Calculated properties

cobalt substituting for tungsten at the (211) twin boundary in C11b WSi2, most stable site, one solute atom per 0.85 nm² by r²SCAN → distance between the cobalt solute and its closest silicon neighbor 2.39 Å, distance between the cobalt solute and its closest tungsten neighbor 2.99 Å, Bader charge of the Co solute -0.26 e, Hirshfeld-partitioned magnetic moment of solute Co 0.17 μ_B, volume of the Voronoi polyhedron around the Co solute 13.1 Å3